DFT results

| Formula | Theory | Result |
|---|---|---|
| oxygen on Ir(111) at -1.3% strain | RPA (GPAW) | O adsorption energy at 1/4 ML -1.59 eV; O adsorption energy from 1/4 to 1/2 ML -1.27 eV; O adsorption energy from 1/2 to 1 ML -0.188 eV |
| chemisorbed O on 1 ML Ru/Pt(111) after dosing 1 L of O2 at 600 K | kinetic Monte Carlo on BEEF-vdW (Quantum ESPRESSO) | oxygen coverage 0.15 ML |
| silicon contacted by amorphous Ti0.50Si0.50 (sample 10) with Sb in place of Si at site 1 of plane 2 (4 neighboring Si atoms) | PET-MAD (a learned potential, unrelaxed) | segregation energy from the bulk -0.121 eV |
| S hop along Si2+–O–Si4+ (Si(001)/SiO2 interface, model A, crossing 29, θ(Si–O–Si) = 171°) | HSE06 (CP2K, on relaxed structures) | formation energy relative to the atom in crystalline Si 1.39 eV; migration barrier 0.659 eV |
| B in a void of the film (site 2, with 1 Ti and 3 Si as neighbours) at a contact of amorphous Ti0.50Si0.50 on Si, sample 1 | r²SCAN (VASP, relaxed) | segregation energy from the bulk -0.598 eV; shift of the electron barrier 0.0314 eV; volume added by the dopant 2.72 Å³ |
| reaction in which Al(SiH3) inserts into the bond between H3Si and OCH3 | r²SCAN (PySCF) | binding energy of the complex 47.68 kJ/mol; insertion barrier -41.06 kJ/mol; reaction energy -195.57 kJ/mol |
| a Σ9(221) grain boundary in Cu with S for its tight atom | LDA (SIESTA, on a learned potential's structure, single-ζ) | specific resistance 0.6665 fΩ m² |
| a Σ5(210) grain boundary in Cu with S in hole 2 and O for its tight atom, in a 2-fold cell | LDA (SIESTA, on a learned potential's structure, single-ζ) | specific resistance 1.245 fΩ m² |